DFT results

When the reaction CH3OH* → CH3O* + H* on Mo(110) precovered with 2.3 (EtCp) per nm² (1.75 nm² cell) is calculated with RPBE//rev-vdW-DF2 (remark: the reactant is unbound in this method, so this means little), the activation energy from the adsorbed reactant is 0.79 eV.
When Si$_{3}$H$_{8}$(a) → SiH$_{3}$SiHSiH$_{3}$(a) + H(a) on Si-terminated t-MoSi$_{2}$(112) predosed to a coverage of 8.1 Cl atoms/nm² (supercell area of 1.24 nm²) is calculated with r²SCAN+rVV10//rev-vdW-DF2 (remark: the same calculation in rev-vdW-DF2 missed its lab check on clean surfaces' barriers; the surface itself rearranges; the layer has a lower arrangement that the search missed; the layer rearranges into a higher form than its reference, and a lower one may exist; may include a further rebuilding of the surface), the activation energy from the adsorbed reactant is 2.03 eV.
When the reaction Ru(Me-amd)2(CO)2* → Ru(CH3NC(CH3)NCH2)(Me-amd)(CO)2* + H* on Ru(10-15) precovered with 5.9 NH per nm² (1.69 nm² cell, Me-amd: N,N'-dimethylacetamidinate) is calculated with RPBE//rev-vdW-DF2 (remark: the layer rearranges into a higher form than its reference, and a lower one may exist; the search may have missed a lower arrangement of the layer; the reactant is unbound in this method, so this means little), the activation energy from the adsorbed reactant is 0.65 eV.
When SiHF$_{2}$(a) → SiHF(a) + F(a) on the Rh(100) facet is calculated with RPBE//rev-vdW-DF2 (remark: only an estimate, as no saddle converged; a reactant or product has no intact minimum; further bonds break past the saddle), the activation energy from the adsorbed reactant is 0.15 eV.
When the reaction EtCpH* → (EtCp)* + H* on Al-terminated Ni2Al3(10-11) (EtCpH: 1-ethylcyclopentadiene) is calculated with rev-vdW-DF2 (remark: this method missed its lab check), the activation energy from the adsorbed reactant is 0.60 eV and the transition-state level on the energy profile, with the gas-phase reactant as zero is -1.39 eV.
We ran r²SCAN+rVV10//rev-vdW-DF2 on the reaction vtms* → Si(CH3)2(CHCH2)* + CH3* on Al/Cu-terminated θ-CuAl2(101) (vtms: vinyltrimethylsilane, SiC5H12) (remark: the same calculation in rev-vdW-DF2 missed its lab check) and found that its activation energy from the adsorbed reactant is 1.28 eV and its transition-state level on the energy profile, with the gas-phase reactant as zero is 0.26 eV.
We ran rev-vdW-DF2 on CH$_{3}$CH$_{2}$OH(ads) → CH$_{3}$CHOH(ads) + H(ads) on Ir(111) at a CO precoverage of 7.8 nm⁻² (supercell area of 1.03 nm²) (remark: this method missed its lab check on clean surfaces' barriers; the layer rearranges into a higher form than its reference, and a lower one may exist) and found that its activation energy from the adsorbed reactant is 1.08 eV, its activation energy of the reverse reaction from the separately adsorbed products is 0.91 eV, its transition-state level on the energy profile, with the gas-phase reactant as zero is 0.53 eV and its transition-state energy relative to that on the clean surface, both referenced to the gas phase is 0.65 eV.
We ran rev-vdW-DF2 on the reaction CH3C(CH3)N* → CH3C(CH2)N* + H* on Al/Cu-terminated η2-CuAl(001) (axes b < c < a) (remark: this method missed its lab check) and found that its activation energy from the adsorbed reactant is 1.10 eV.
When the reaction Ti(cyclo[CCHCHCHCH])(CH3)2(Cp)* → Ti(CH3)2(Cp)* + cyclo[CCHCHCHCH]* on Si-terminated C49-TiSi2(021) (axes a < c < b) is calculated with optB88-vdW//rev-vdW-DF2 (remark: the same calculation in rev-vdW-DF2 missed its lab check; DFT didn't follow the whole path), the activation energy from the adsorbed reactant is 1.12 eV.
When the Al(CH$_{3}$)$_{2}$F* → Al(CH$_{3}$)F* + CH$_{3}$* step on Al-terminated D0₂₃ ZrAl$_{3}$(110) is calculated with rev-vdW-DF2 (remark: this method missed its lab check), the activation energy from the adsorbed reactant is 0.00 eV and the transition-state level on the energy profile, with the gas-phase reactant as zero is -1.52 eV.